First-principles data

With GW (G0W0 from r²SCAN), we obtain for BaBiO2I (I4mm, no. 107) a calculated lowest direct bandgap of 3.675 eV.
Calculations on Ba2ZrGeO6 (Fm-3m, no. 225) (with the lattice vectors of Ba2ZrSnO6) with evGW0@r²SCAN yield a calculated lowest direct bandgap of 5.191 eV.
With HSE06, we obtain for CdZnGeO4 (Imma, no. 74) (with the lattice vectors of CdZnSnO4) a calculated lowest direct bandgap of 1.884 eV.
With RS-DDH, we obtain for hexagonal magnesium boron nitride (under biaxial strain of +1% in the (11-20) plane, other dimensions fixed) a calculated lowest direct bandgap of 3.217 eV.
Calculations on InGa2AlP4 (P-4m2, no. 115) (-0.5% equibiaxial strain in (001)) with HSE06 yield a calculated lowest direct bandgap of 2.191 eV.
Calculations on RhAsTe (Pca21) with DD-RSH-CAM+SOC yield a calculated lowest direct bandgap of 1.139 eV.
Calculations on SnHgS2 (P3m1, no. 156) with AM05 yield a calculated lowest direct bandgap of 0.931 eV.
With HSE06+D3(BJ), we obtain for iodine monobromide (IBr) (P2_1/c, no. 14) (under an applied pressure of 1 GPa) (remark: doubtful: it relaxed to a cell whose proportions differ from the given one's by over 8%) a calculated lowest direct bandgap of 2.686 eV.